First-principles data

Formula; Space group; Case; Functional; Defect formation energy [eV]
Ba3Ta4O12; Im-3m; neutral O vacancy, O-rich; r2SCAN meta-GGA; 7.13
silver orthovanadate; C2/c; neutral point defect Vac_O, at (0.12, 0.27, 0.71), Wyckoff 8f, μ_O at the O-rich limit; r2SCAN meta-GGA; 2.84